Calculated properties

* rhombohedral AlInO3 [R-3], N atom occupying an O lattice site, 1 in 24: LDA theoretical energy of the lowest unoccupied state relative to the highest occupied state 0.493 eV
* hexagonal TiWS2Te2 [P-6m2], Se atom occupying a Te lattice site, 1 in 8: PBE+D3(BJ) cell length a 3.259 Å, lattice constant c 13.36 Å, average distance from the impurity site to the 3 nearest atoms 2.498 Å, lattice volume change on a per-atom basis -0.254 %
* PbGe2SiO8 [C2], N substituting for O (site 4 of 4), 6.25% N: RPBE cell spin magnetic moment 1.001 μ_B, largest atomic spin magnetic moment 0.643 μ_B
* wurtzite AlN(10-10) slab [P6_3mc], 13.5 Å film: PBE IP 5.65 eV [measured: AlN (P63mc): ionisation energy = 9.5 eV (air-exposed epitaxial film, unchanged after sputter and anneal, synchrotron ARUPS)]